{"formula": "gaspéite (nickelous carbonate)", "case": "Cr substituting for Ni (CrNi), 1 in 8", "xc": "DFT-PBE", "remark": "doubtful: the moment doesn't fit the electron count, so bands are partly filled on this k-mesh", "theoretical widest gap in the density of states around EF [eV]": 1.308, "theoretical energy gap between occupied and unoccupied states [eV]": 0.000}
{"formula": "4H-stannic sulfide", "case": "2D form, 2 layers", "xc": "SCAN", "VBM depth below vacuum [eV]": 7.04, "measured": "SnS2 (P-3m1): ionisation energy 6.44 eV (single crystal, 300 K, slight surface contamination, possible band bending, XPS)"}
{"formula": "TiGeSi (001)", "sg": "C2/c, No. 15", "case": "10.8 Å film", "xc": "DFT-PBEsol", "DOS within ~0.2 eV of EF [states/eV per atom]": 0.638}
{"formula": "willemite-II Si3N4", "sg": "I-43d", "xc": "rSCAN", "theoretical widest gap in the density of states around EF [eV]": 4.674, "theoretical energy gap between occupied and unoccupied states [eV]": 4.674, "measured": "Si3N4 (amorphous): band gap 5.0 eV (approximate value)"}